Computed values

| Formula | Symmetry | System | Theory | Remark | Result |
|---|---|---|---|---|---|
| antipolar Pbca phase of Hf0.75Zr0.25O2 with Sc substituted on 6.25% of the cation sites and 1.56% of the O sites vacant for charge compensation | - | stress-free, Hf23Zr7Sc2O63 SQS supercell, one configuration | PBEsol | not checked against measurements | shortest lattice parameter of the pseudocubic cell 4.999 Å; median of the three pseudocubic lattice parameters 5.063 Å; pseudocubic long-axis length 5.218 Å |
| the reaction NH* → H* + N* on Ir(100) | - | - | optB88-vdW//rev-vdW-DF2 | not checked against measurements | reaction energy relative to isolated adsorbed species, without coadsorbate interactions 0.30 eV |
| rhombohedral Bi2Se3 | R-3m | Ta(Bi) center | r²SCAN+rVV10 | - | Bader charge on Ta for defect charge state q = +2 1.95 e |
| amorphous Ga-Zn mixed oxide with a molar Ga-to-Zn ratio of 5:1 | - | Zn atom (with a share of the trapped electrons; neighbours O at 1.91, 1.99 and 2.16 Å; nearest metal Ga at 2.34 Å; 2.56 Å from the defect) at interstitial H (charge -1; as a hydroxyl; nearest metals Zn at 2.5 Å, Ga at 2.5 Å, Zn at 2.6 Å, Ga at 2.8 Å and Ga at 3.0 Å) | r²SCAN | not checked against measurements; a learned potential made the glass; metals trap two of the electrons; without the cell's charged background, about 0.2 eV higher per unit of positive charge; with the core hole its sign may differ | Zn 1s binding energy shift without final-state effects, relative to the Zn average in the defect-free film 0.00 eV; initial-state Zn 1s core-level binding energy shift relative to the same atom in the defect-free structure 0.07 eV |
| one Cl atom on free-standing monolayer 1H-WS2 with one S vacancy in the upper face | - | where it lands from above | rev-vdW-DF2 on r²SCAN+rVV10 geometries | - | net spin magnetisation 1 μ_B |
| a-InGaZnO4 (6.9 OH/nm²) | - | band of the bend of OH bonded to Ga and Mo (the higher in wavenumber of 2 such; one mode per cell) at the reacting site after the step O-H* + MoO2Cl2 → O-MoO2Cl* + HCl, 1.2 nm² supercell | rev-vdW-DF2 | not checked against measurements; one small patch, and a learned potential made the glass; the product may have lower forms | infrared intensity per cell for polarization perpendicular to the surface 13 km/mol |
| α-cristobalite SiO2(101) slab bearing 4.9 single silanols (≡Si-OH) per square nanometer of surface | - | band of the wag of NH2 bonded to Hf and N (mixed with the bend of OH bonded to Hf and Si; one mode per cell) at the reacting site after the step O-HfCl3* + N2H4 → O-HfCl2(NHNH2)* + HCl (earlier: HfCl4 binds at O-H and loses Cl as HCl), 1.6 nm² supercell | r²SCAN+rVV10 | such values missed their lab check in r2SCAN+rVV10; the product may have lower forms | vibrational frequency in the harmonic approximation 1056 1/cm |
| bare Ru(0001) | - | Hf atom (bonded to 4 O, and to Ru of the surface) of intact adsorbed Hf(OiPr)4, coverage 0.63 per nm² | RPBE ΔSCF on r²SCAN+rVV10 geometries | its lab check passed, but had no case like this; its calibration, in a metal, may not carry over; less sure for a transition metal in a compound | EB(Hf 4f7/2) (EF = 0, calibrated to one experimental line) 15.02 eV |
| baddeleyite-type HfO2 | - | W(i) center, net spin moment: 1 μB for charge +5, 0 μB for charge +4 | HSE06 | the spin is unsure; an unsure charge correction; the host also self-traps holes; such values missed their lab check | 0 K emission peak width (FWHM) for capture of a VBM hole by the +4 charge state 0.49 eV |
| Mo(110) covered by a half-monolayer O adlayer in threefold hollows, (2×1) periodicity | - | one impact of a neutral 25 eV Xe atom, perpendicular incidence, aimed 0.1 Å off the highest Mo atom, path 1.77 Å from O (1.1 Å above the top) and 1.78 Å from O (1.1 Å above the top), substrate at 0 K, depths from the host's highest atom, positive downward, negative above | r²SCAN molecular dynamics | one trajectory, not a mean | depth of the projectile at t = 73.3 fs -1.51 Å; depth of the projectile at t = 115.2 fs -1.58 Å; depth of the projectile at t = 199.2 fs -2.43 Å; depth of the projectile at t = 282.2 fs -3.55 Å; depth of the projectile at t = 360.2 fs -4.69 Å; depth of the projectile at t = 444.2 fs -5.84 Å |
| F-dosed clean W(110), 14.2 F atoms/nm² | - | one impact of a neutral 25 eV Ar atom, normal incidence (polar angle 0°), impact parameter 0.1 Å to the highest atom (F), 0.08 Å to F 1.6 Å above the top and 1.37 Å to W at the top, slab temperature 0 K | r²SCAN molecular dynamics | one trajectory, not a mean | final kinetic energy Ek of the atoms left behind after a 371 fs simulation 5.32 eV; potential-energy increase ΔEp in the final frame, at 371 fs 8.32 eV; energy transferred to the surrounding solid, modelled by damping, over the full 371 fs trajectory 9.93 eV |
| conversion of 5 Ti(C6H6)2 and 9 SiH2I2 gas molecules into one formula unit of solid Ti5Si3 plus 10 C6H6, 6 SiHI3 and 6 H2 in the gas phase | - | - | ωB97M-V with measured sublimation enthalpies and rev-vdW-DF2's formation energy of the solid | this method missed its lab check | enthalpy of reaction at 298 K -10.71 eV |
| diffusion of the pair of substitutional Al and a vacancy on Si sites along the Σ11 (113)[1-10] symmetric tilt grain boundary in fluorite CoSi2 | - | - | RPBE | not checked against measurements | segregation energy referenced to the identical defect in bulk CoSi2 (negative values favor segregation) -1.99 eV |
| ZrO2 glass | - | reaction Zr-O + CH3OH → Zr-OCH3 + H-O of one molecule with one Zr-O bond, one scissile bond of 2.02 Å selected for a low-lying transition state, with 6 O around the target Zr and 3 Zr around the leaving O, whose other bonds are at 130° and 132° to it | r²SCAN on r²SCAN+rVV10 geometries | the same calculation in r2SCAN+rVV10 missed its lab check on reaction energies; a learned potential made the glass; other bonds change too; the search is unsure in glasses with a metal; the attacked bond doesn't fully break | ΔrE relative to the infinitely separated molecule and glass, negative if exoergic 0.82 eV |
| shorted capacitor of wurtzite Al0.67Sc0.33N (0001) on Pt(111) and under Hf-ended HfN(111) | - | 8 cation planes thick, ordered alloy with zigzag chains of the rarer cation, fcc Pt and rock-salt HfN strained to fit the film, abrupt single-domain model, polarized away from the top interface | spin-polarized r²SCAN+rVV10 on geometries relaxed without spin | the same calculation in HSE06 missed its lab check | φBn at the interface where P points from the electrode into the film 0.90 eV; EC − EF at the interface that the polarisation points towards 2.26 eV; p-type Schottky barrier with polarisation pointing away from the interface 2.51 eV; Schottky barrier for holes ΦBp (P toward the contact) 1.14 eV |
| Si–N bond cleavage in the silicon nitride cluster model Si(NH2)(OH)2-NH2 by HF with HCl in aqueous solution | - | associative mechanism, not the lowest pathway located, 3 additional explicit waters, preformed etchant complex at 1 mol/L | PBE0-D3(BJ)/SMD//B3LYP-D4 | this method missed its lab check; ωB97M-V's Si-N barriers are far below those from measured etch rates | Δ‡G at 25 °C (greatest increase from the reactants or any preceding local minimum) 51.8 kJ mol⁻¹ |
| H-terminated Ge(111) (one H per top Ge atom) with 3.2 H per nm² additionally adsorbed | - | removal of one surface atom as GeH3(g), surface unit cell of 1.25 nm² | r²SCAN+rVV10 | not checked against measurements; a rebuilt layer, which a real surface needn't reach; an upper bound | energy of removal at the most favourable site found, using surface ligands where any are needed 2.81 eV |
| CH(SiH3)CHCHCHCH ring adsorbed on the silicon-terminated (210) face of HfSi (axes ordered b < c < a) | - | - | optB88-vdW//rev-vdW-DF2 | the same calculation in rev-vdW-DF2 missed its lab check on binding energies | ΔG of adsorption at 200 °C and a pressure of 10 Pa, harmonic adsorbate model -0.47 eV; ΔG of adsorption at 300 °C and a pressure of 10 Pa, harmonic adsorbate model -0.17 eV; ΔG of adsorption at 400 °C and a pressure of 10 Pa, harmonic adsorbate model 0.12 eV |
| wurtzite Al0.75Sc0.25N with 4.17% Mg and 4.17% Hf on the cation sublattice | - | zero stress, one Al32Sc12Hf2Mg2N48 SQS supercell, best unconstrained minimum-energy path found for switching 48 f.u. | HSE06 on r²SCAN+rVV10 geometries | not checked against measurements | transition-state energy for polarization switching, relative to the initial polar state 65.5 meV per formula unit |
| gas-phase dissociative ionization e⁻ + MoCl3(OEt) → MoCl2(OEt)⁺ + Cl + 2 e⁻ | - | - | CCSD(T)//ωB97X-D3(BJ) | not checked against measurements | thermodynamic threshold (T = 0 K) 11.17 eV |
| polar Pca2₁ phase of Hf0.5Zr0.5O2 with 6.25 cat.% Ca and compensating vacancies on 3.12% of O sites | - | ε = -2% (biaxial), (001) film, Hf15Zr15Ca2O62 SQS supercell, uniform P reversal, oxygen moving across the cation planes via a Pbcm structure | r²SCAN+rVV10 | not checked against measurements | transition-state energy for polarization switching, relative to the initial polar state 124.1 meV per formula unit; reaction energy of polarization switching, E_final − E_initial, without dopant rearrangement 1.4 meV per formula unit; half of the polarisation reversal 2P_s along the c-axis 63.7 μC/cm2 |
| amorphous In2O3 | - | reaction In-O + H2 → In-H + H-O of one molecule with one In-O bond, at one 2.05 Å bond picked for a low product, with the attacked In bonded to 5 O, and the leaving O to 3 In at angles of 100° and 141° to the bond | r²SCAN+rVV10 | a learned potential made the glass; reducing the cations instead may be far more favourable; the attacked bond doesn't fully break | zero-point energy (ZPE) contribution to the transition state energy, referenced to the isolated molecule and the empty glass 0.06 eV |
| Ga2O3 in the amorphous phase | - | Ga atom (bonded to 4 O; 2.39 Å from the defect) at interstitial H (charge +1; as a hydroxyl; nearest metals Ga at 2.4 Å, Ga at 2.5 Å, Ga at 2.5 Å, Ga at 2.6 Å and Ga at 3.0 Å) | HSE06 on r²SCAN geometries | such values missed their lab check; a learned potential made the glass | ⁷¹Ga C_Q 23.7 MHz |
| Sb 3-atom cluster supported on TiN(111) with a complete NH layer occupying the next layer of N sites | - | lowest-energy isomer identified, without surface reaction | r²SCAN+rVV10 | this method missed its lab check; a lower flat form between the capping groups may have been missed; the intact adatom is only metastable; an idealized termination | −E_form per atom of the adsorbed cluster, relative to isolated adatoms (positive = stable) 1.54 eV; energy required to detach a single atom from the cluster onto the bare surface as an isolated adatom 2.28 eV |